the reaction MoO2Cl2* → MoO2Cl* + Cl* on Mo(110) precovered with 5.3 Cl per nm², 1.12 nm² cell / optB88-vdW//rev-vdW-DF2 (remark: the same calculation in rev-vdW-DF2 missed its lab check on clean surfaces' barriers; the layer rearranges into a higher form than its reference, and a lower one may exist) / transition-state level on the energy profile, with the gas-phase reactant as zero: -3.41 eV / change in apparent activation energy relative to the clean surface, both measured from the gas phase: 1.06 eV